Computed values

According to r2SCAN+rVV10 with HSE06 band edges, R-3m KBiS2(10-11) on P63/mmc MoTe2(0001), fit 2 has a valence band offset E_v(KBiS2) − E_v(MoTe2) of -0.0397 eV and a conduction band offset E_c(KBiS2) − E_c(MoTe2) of 0.445 eV. At the r2SCAN+rVV10 level, tetragonal InGaAs2(100) [zincblende (110)]/monoclinic ScNbO4(110) shows a work of separation W_sep of 0.535 J m⁻², a shortest distance across the interface of 1.91 angstrom and an interface dipole potential of 0.899 eV.